Simulation summary

Formula	Functional	Remark	log10 of the reverse rate coefficient in s⁻¹ per surface site at 300 °C, for unit coverages of the reacting species
surface reaction B2_ads → 2 B_ads at the Al/Ni-terminated (110) surface of NiAl	harmonic transition-state theory on r2SCAN+rVV10//rev-vdW-DF2	the same calculation in rev-vdW-DF2 missed its lab check on barriers; the saddle has no imaginary mode on a rigid slab; the surface itself rearranges	1.9